DFT results

crystal & symmetry & theory & elastic shear modulus [GPa] & E [GPa] \\
\hline
rhombohedral Sc$_{3}$In$_{5}$O$_{12}$ (scandium indium oxide) & R-3, rhombohedral & r2SCAN & 69 & 183 \\
cubic MgIr$_{2}$O$_{4}$ (magnesium iridium oxide) & Fd-3m, cubic & r2SCAN & 46 & 128 \\
TiVFe4Ge2 & R-3m & r2SCAN & 100 & 246 \\
Sc2Ni6Ga & C2/m & r2SCAN & 50 & 136 \\
Pt4Ge3Sb2Te3 & R3 & r²SCAN+rVV10 & 74 & 185 \\
monoclinic Cs$_{5}$NiO$_{4}$ (cesium nickel oxide) & P2$_{1}$/c, monoclinic & r²SCAN+U & 6 & 17 \\
Zr2ZnIn3 & Cmmm & r2SCAN & 56 & 141 \\
TaNb2Sn & Ama2 & r2SCAN & 37 & 105 \\
Sr4Bi3PaO12 & P-1 & r2SCAN & 54 & 142 \\
tetragonal TiFeRuSi (titanium iron ruthenium silicide) & P4/nmm, tetragonal & r2SCAN & 155 & 387 \\
Ni3GaTe2 & R3m & r²SCAN+rVV10 & 24 & 63 \\
TaMo3 & P4/mmm & r2SCAN & 115 & 300 \\
vaterite lutetium borate & C2/c, monoclinic & r2SCAN & 109 & 275 \\
monoclinic Li$_{2}$Ag$_{4}$PbBr$_{8}$ (lithium silver lead bromide) & C2/m, monoclinic & r²SCAN+rVV10 & 12 & 31 \\
LiCuSb & F-43m & PBEsol & 28 & 75 \\
monoclinic Li$_{3}$Ti$_{5}$O$_{8}$ (lithium titanium oxide) & C2, monoclinic & r2SCAN & 111 & 280 \\
CdGa2SnN4 & Pmn21 & r2SCAN & 76 & 196 \\
ScSiS3 & R-3 & r2SCAN & 17 & 43 \\
β-selenium dioxide & Pmc2$_{1}$, orthorhombic & r²SCAN+rVV10 & 18 & 45 \\
cubic HfNiGe (hafnium nickel germanide) & F-43m, cubic & r2SCAN & 93 & 233 \\
tetragonal intermetallic Pt$_{2}$Cu$_{3}$ & I4/mmm, tetragonal & r2SCAN & 59.1 & 162 \\
ZnCo2O4 & P4122 & r2SCAN & 77 & 205 \\
tetragonal AgCuHgSiTe$_{4}$ & I-4, tetragonal & r2SCAN & 19 & 50 \\
BaHgGeSe4 & Ama2 & r²SCAN+rVV10 & 15 & 39 \\